compound & symmetry & system & method & result \\
\hline
Ba$_{3}$InSb$_{3}$ & C2/m, No. 12 & gap: own, wavelength: 589, thickness: 500 & r2SCAN meta-GGA & calculated height of the onset of absorption above the band gap 0.27 eV; calculated Kane energy of the transition across the least direct gap 0.00 eV \\
IrSi$_{3}$As$_{3}$ & Cm, No. 8 & gap: HSE06, wavelength: 589, thickness: 500 & an independent-particle absorption spectrum (r2SCAN+rVV10, shifted to HSE06's gap) & calculated height of the onset of absorption above the band gap 0.52 eV; spread of the onset of absorption between polarisations 0.08 eV; absorption coefficient at 589 nm 2.88 per μm; limiting solar efficiency of a film 500 nm thick 14.9 %; refractive index at 589 nm 4.91; birefringence at 589 nm 1.337 \\
K$_{3}$SbSe$_{3}$S & R3c, No. 161 & gap: HSE06, wavelength: 589, thickness: 500 & an independent-particle absorption spectrum (r2SCAN+rVV10, shifted to HSE06's gap) & calculated height of the onset of absorption above the band gap 0.44 eV; refractive index at 589 nm 2.29; birefringence at 589 nm 0.099 \\
HfTi$_{2}$Se$_{2}$S$_{4}$ & Cm, No. 8 & gap: HSE06, wavelength: 1350, thickness: 500 & an independent-particle absorption spectrum (r2SCAN+D4, shifted to HSE06's gap) & calculated height of the onset of absorption above the band gap 0.22 eV; spread of the onset of absorption between polarisations 0.43 eV; absorption coefficient at 1350 nm 1.15 per μm; limiting solar efficiency of a film 500 nm thick 17.6 % \\
LiGeSbTe$_{3}$ & Cc, No. 9 & gap: own, wavelength: 589, thickness: 500 & r2SCAN+rVV10 & calculated height of the onset of absorption above the band gap 0.03 eV; calculated Kane energy of the transition across the least direct gap 3.88 eV; refractive index at 589 nm 4.03; birefringence at 589 nm 1.157 \\
Sr$_{6}$Si$_{2}$NH & I4/m, No. 87 & gap: HSE06, wavelength: 589, thickness: 500 & an independent-particle absorption spectrum (r2SCAN, shifted to HSE06's gap) & calculated height of the onset of absorption above the band gap 0.01 eV; spread of the onset of absorption between polarisations 0.01 eV; absorption coefficient at 589 nm 25.98 per μm; limiting solar efficiency of a film 500 nm thick 30.8 %; refractive index at 589 nm 3.92; birefringence at 589 nm 0.050 \\
LiSiC2 & P-3m1 & gap: HSE06, wavelength: 589, thickness: 500 & an independent-particle absorption spectrum (r2SCAN, shifted to HSE06's gap) & calculated height of the onset of absorption above the band gap 0.10 eV; refractive index at 589 nm 2.51; birefringence at 589 nm 0.136 \\
AgI$_{3}$ & P$\bar{6}$m2, No. 187 & gap: HSE06, wavelength: 589, thickness: 500 & an independent-particle absorption spectrum (r2SCAN, shifted to HSE06's gap) & calculated height of the onset of absorption above the band gap 0.97 eV; spread of the onset of absorption between polarisations 0.67 eV; absorption coefficient at 589 nm 0.02 per μm; limiting solar efficiency of a film 500 nm thick 5.5 %; refractive index at 589 nm 2.24; birefringence at 589 nm 0.864 \\
RbK2(TeO3)F & Cm, No. 8 & gap: HSE06, wavelength: 532, thickness: 500 & an independent-particle absorption spectrum (r2SCAN, shifted to HSE06's gap) & calculated height of the onset of absorption above the band gap 0.00 eV; spread of the onset of absorption between polarisations 0.15 eV; absorption coefficient at 532 nm 0.00 per μm; limiting solar efficiency of a film 500 nm thick 0.0 %; Abbe number 32.5 \\
BiAuO$_{2}$ & P2$_{1}$/m, No. 11 & gap: HSE06, wavelength: 589, thickness: 500 & an independent-particle absorption spectrum (r2SCAN, shifted to HSE06's gap) & calculated height of the onset of absorption above the band gap 0.66 eV; spread of the onset of absorption between polarisations 0.54 eV; absorption coefficient at 589 nm 0.00 per μm; limiting solar efficiency of a film 500 nm thick 8.6 % \\
LiPS4 & C2/m & gap: HSE06, wavelength: 589, thickness: 500 & an independent-particle absorption spectrum (r2SCAN+rVV10, shifted to HSE06's gap) & calculated height of the onset of absorption above the band gap 0.39 eV; spread of the onset of absorption between polarisations 0.12 eV; absorption coefficient at 589 nm 0.00 per μm; limiting solar efficiency of a film 500 nm thick 0.3 %; refractive index at 589 nm 2.21; birefringence at 589 nm 0.388 \\
ordered BiI$_{0.5}$Cl$_{0.5}$ & C2/m, No. 12 & gap: HSE06, wavelength: 589, thickness: 500 & an independent-particle absorption spectrum (r2SCAN+rVV10, shifted to HSE06's gap) & calculated height of the onset of absorption above the band gap 0.25 eV; spread of the onset of absorption between polarisations 0.44 eV; absorption coefficient at 589 nm 9.59 per μm; limiting solar efficiency of a film 500 nm thick 26.3 %; refractive index at 589 nm 3.41; birefringence at 589 nm 0.438 \\
CsLuO$_{2}$ & I$\bar{4}$2d, No. 122 & gap: HSE06, wavelength: 589, thickness: 500 & an independent-particle absorption spectrum (r2SCAN, shifted to HSE06's gap) & calculated height of the onset of absorption above the band gap 1.04 eV; spread of the onset of absorption between polarisations 0.14 eV; absorption coefficient at 589 nm 0.00 per μm; limiting solar efficiency of a film 500 nm thick 0.0 %; refractive index at 589 nm 1.81; birefringence at 589 nm 0.019 \\
RbTaB$_{6}$O$_{12}$ & R$\bar{3}$c, No. 167 & gap: HSE06, wavelength: 173, thickness: 500 & an independent-particle absorption spectrum (r2SCAN+rVV10, shifted to HSE06's gap) & calculated height of the onset of absorption above the band gap 0.01 eV; refractive index at 173 nm 2.65; birefringence at 173 nm 0.083 \\
In2TeCl6 & Fm-3m & gap: HSE06, wavelength: 589, thickness: 500 & an independent-particle absorption spectrum (r2SCAN+rVV10, shifted to HSE06's gap) & calculated height of the onset of absorption above the band gap 0.18 eV; spread of the onset of absorption between polarisations 0.00 eV; absorption coefficient at 589 nm 0.00 per μm; limiting solar efficiency of a film 500 nm thick 2.2 %; Abbe number 11.0 \\
KTaMoO$_{6}$ & R3m, No. 160 & gap: G0W0, wavelength: 285, thickness: 500 & an independent-particle absorption spectrum (r2SCAN, shifted to G0W0's gap) & calculated height of the onset of absorption above the band gap 0.23 eV; refractive index at 285 nm 3.42; birefringence at 285 nm 0.222 \\